Computed values

Mg2Y3Sc in P4/mmm, neutral Sc-on-Mg antisite, 54-atom cell, from the pure elements
functional: WC
remark: doubtful: it includes the strain energy of another functional's geometry
energy of formation: 0.3 eV

Al5In3N6P2 in P3m1, neutral Al vacancy (V_Al) (site 1 of 5), 64-atom host supercell, chemical potentials taken from the elemental phases
functional: DFT-HSE06
remark: doubtful: it includes the strain energy of another functional's geometry
energy of formation: 6.2 eV

Pd2LaMg in R-3m, neutral La vacancy (V_La), 64-atom host supercell, chemical potentials taken from the elemental phases
functional: optB86b-vdW
remark: doubtful: it includes the strain energy of another functional's geometry
energy of formation: 4.0 eV

Ga2ZrHf in C2, neutral interstitial O atom (O_i), 32-atom host supercell, chemical potentials taken from the elemental phases
functional: DFT-PBEsol
energy of formation: -4.0 eV

AlGa2InO6 in R-3, neutral native O interstitial (O_i), 40-atom host supercell, chemical potentials taken from the elemental phases
functional: DFT-HSE06
remark: doubtful: it includes the strain energy of another functional's geometry
energy of formation: 2.0 eV

AlGa7As7Sb in R3m, neutral Ga vacancy (V_Ga) (site 7 of 7), 48-atom host supercell, chemical potentials taken from the elemental phases
functional: r2SCAN+rVV10
remark: doubtful: it includes the strain energy of another functional's geometry
energy of formation: 3.6 eV

Pb5Sn2Se7 in Immm, neutral Sn-on-Se antisite (site 4 of 4), 28-atom cell, from the pure elements
functional: MACE-MPA-0 (machine-learned potential)
energy of formation: 2.2 eV

TaVCSi in P-3m1, neutral native Ta interstitial (Ta_i), 32-atom host supercell, chemical potentials taken from the elemental phases
functional: DFT-r2SCAN
energy of formation: 2.8 eV

CdZn3Se2Te2 in R3m, neutral Se vacancy (next to 4 Zn), 32-atom cell, from the pure elements
functional: SevenNet-l3i5 (machine-learned potential)
energy of formation: 3.0 eV

Ag3Au7 in P-1, neutral Au vacancy (V_Au) (site 2 of 4), in the silver-rich limit, using a cell of 30 atoms
functional: optB88-vdW
remark: doubtful: it includes the strain energy of another functional's geometry
energy of formation: 1.0 eV

PdPt6Ir in P4/mmm, neutral Pd vacancy (V_Pd), 32-atom host supercell, chemical potentials taken from the elemental phases
functional: DFT-PBEsol
energy of formation: 1.1 eV

TaTi5C5 in P-1, neutral C vacancy (V_C) (site 3 of 3), 33-atom host supercell, chemical potentials taken from the elemental phases
functional: DFT-HSE06
remark: doubtful: it includes the strain energy of another functional's geometry
energy of formation: 1.2 eV

Nb2Ta in Cmmm, neutral interstitial H atom (H_i), in the tantalum-rich limit, using a cell of 24 atoms
functional: DFT-HSE06
remark: doubtful: it includes the strain energy of another functional's geometry
energy of formation: -0.7 eV

Rh5Mo3 in Amm2, neutral Mo vacancy (V_Mo) (site 2 of 3), in the molybdenum-rich limit, using a cell of 32 atoms
functional: DFT-HSE06
remark: doubtful: it includes the strain energy of another functional's geometry
energy of formation: 2.3 eV

Pb5S4Te in Immm, neutral Pb vacancy (site 1 of 3), 30-atom cell, from the pure elements
functional: BLYP
remark: doubtful: it includes the strain energy of another functional's geometry
energy of formation: 1.5 eV

Si4CGe3 in Pmm2, neutral Ge vacancy (V_Ge) (site 1 of 2), 32-atom host supercell, chemical potentials taken from the elemental phases
functional: r2SCAN+rVV10
energy of formation: 2.3 eV

Sn2GeSi5 in P3m1, neutral native Si interstitial (Si_i), 64-atom host supercell, chemical potentials taken from the elemental phases
functional: DFT-HSE06
remark: doubtful: it includes the strain energy of another functional's geometry
energy of formation: 3.0 eV

LuAlO3 in Imma, neutral Lu vacancy, 40-atom cell, from the pure elements
functional: WC
remark: doubtful: it includes the strain energy of another functional's geometry
energy of formation: 12.8 eV

ZnPdCoSc in F-43m, neutral interstitial O atom (O_i), 32-atom host supercell, chemical potentials taken from the elemental phases
functional: DFT-PBEsol
energy of formation: -2.1 eV

RbCu2Br3 in Cmcm, neutral Cu vacancy, 24-atom cell, from the pure elements
functional: r2SCAN+D3(BJ)
remark: doubtful: it includes the strain energy of another functional's geometry
energy of formation: -0.1 eV

Co4LaCa in F-43m, neutral Co-on-Ca antisite defect (Co_Ca), 24-atom host supercell, chemical potentials taken from the elemental phases
functional: DFT-r2SCAN
energy of formation: 0.1 eV

Pd9Ta2Te in P4/mmm, neutral Pd-on-Ta antisite defect (Pd_Ta), 24-atom host supercell, chemical potentials taken from the elemental phases
functional: MACE-MPA-0 (machine-learned potential)
energy of formation: 0.8 eV

VNbB in I4/mmm, neutral interstitial N atom (N_i), 30-atom host supercell, chemical potentials taken from the elemental phases
functional: DFT-HSE06
remark: doubtful: it includes the strain energy of another functional's geometry
energy of formation: 0.6 eV

IrSc2O6 in P4_2/mnm, neutral interstitial F atom (F_i), 36-atom host supercell, chemical potentials taken from the elemental phases
functional: SevenNet-l3i5 (machine-learned potential)
energy of formation: -0.4 eV